an unsupported MgO(110) film (NaCl structure, Fm-3m, 16 cation layers) (bare) was studied in r2SCAN+rVV10 (remark: not checked against measurements), where its surface stress along the cell's 2.96 Å edge (positive if tensile) equals -4.75 N/m, its surface stress perpendicular to the cell's 2.96 Å edge (positive if tensile) equals 6.95 N/m and its magnitude of the shear surface stress along the cell's 2.96 Å edge equals 0.00 N/m.